- rhombohedral SnK2TeO6 [R3], V_K× (site 2 of 2), 40-atom cell, from the pure elements: HSE06 (remark: doubtful: it includes the strain energy of another functional's geometry) defect formation enthalpy ΔHf 5.43 eV
- Ga4TeSe3 [Pmn21], neutral Se vacancy (site 1 of 3), 32-atom cell, from the pure elements: rVV10 defect formation enthalpy ΔHf 2.69 eV
- CaCo6Sb4 [P-6m2], neutral Co vacancy (10-fold site), 33-atom cell, from the pure elements: HSE06 (remark: doubtful: it includes the strain energy of another functional's geometry) defect formation enthalpy ΔHf -0.58 eV
- tetragonal CoRuLaB2 [I-4m2], Co_Ru×, 25-atom cell, from the pure elements: PBEsol defect formation enthalpy ΔHf -0.05 eV
- PtSe2Br2, Se_Br× in a sheet, 20-atom cell, from the pure elements: PBEsol defect formation enthalpy ΔHf 1.42 eV
- Cd3ZnSe2Te2 [Amm2], neutral Se vacancy (next to 2 Cd and 2 Zn), 32-atom cell, from the pure elements: LDA (remark: doubtful: it includes the strain energy of another functional's geometry) defect formation enthalpy ΔHf 3.08 eV
- Hf3W3C4Si2 [P3m1], neutral Hf vacancy (site 3 of 3), 48-atom cell, from the pure elements: r²SCAN (remark: doubtful: the cells may differ in a second way, such as a distortion that only some of them made, so their differences needn't come from the stated change) defect formation enthalpy ΔHf 6.13 eV
- Ti2Cr2GaS8 [Imm2], neutral Ga-on-Cr antisite, 26-atom cell, from the pure elements: HSE06 (remark: doubtful: it includes the strain energy of another functional's geometry) defect formation enthalpy ΔHf 1.27 eV
- tetragonal GaNa3I4 [I4/mmm], Na_Ga×, 32-atom cell, from the pure elements: LAK (remark: doubtful: it includes the strain energy of another functional's geometry) defect formation enthalpy ΔHf -2.22 eV
- rhombohedral SnPb3S4 [R-3m], V_Sn×, 32-atom cell, from the pure elements: LDA (remark: doubtful: it includes the strain energy of another functional's geometry) defect formation enthalpy ΔHf 2.04 eV
- orthorhombic Ga3In2P4As [Imm2], P_i×, 30-atom cell, from the pure elements: r²SCAN defect formation enthalpy ΔHf 2.91 eV
- hexagonal AuYSi [P63mc], V_Si×, 24-atom cell, from the pure elements: MS0 defect formation enthalpy ΔHf 1.80 eV
- monoclinic V2MgCl6 [C2/m], v_Cl× (next to 2 Mg and 1 V), 27-atom cell, from the pure elements: r²SCAN (remark: not the ground state; doubtful: it includes the strain energy of another functional's geometry) defect formation enthalpy ΔHf 4.48 eV
- Hf3TiBi4 [Pmmn], neutral Bi-on-Ti antisite, 32-atom cell, from the pure elements: optB88-vdW (remark: doubtful: it includes the strain energy of another functional's geometry) defect formation enthalpy ΔHf 1.58 eV
- monoclinic GaIn2NaI4 [P2/m], Na_Ga×, 32-atom cell, from the pure elements: vdW-DF-C09 (remark: doubtful: it includes the strain energy of another functional's geometry) defect formation enthalpy ΔHf -1.86 eV
- Ba2ScFeO6 [Fm-3m], neutral Sc vacancy, 40-atom cell, from the pure elements: r²SCAN (remark: not the ground state) defect formation enthalpy ΔHf 12.34 eV